LDA on r²SCAN+rVV10 geometries predicts that a ferroelectric Pca2_1 Hf0.5Zr0.5O2(001) film sandwiched between Mo(110) electrodes under short-circuit conditions (8 cation planes thick, ordered alloy, bcc Mo strained to fit the film, abrupt single-domain model, polarization counted from cubic fluorite, with Zn in place of all the outermost cations and 1 O removed for each outermost cation at its top interface, polarized toward the top interface) (remark: not checked against measurements; the film became distorted at an interface) has an Ez in the film (+z along the out-of-plane polarization) of 0.3 MV/cm.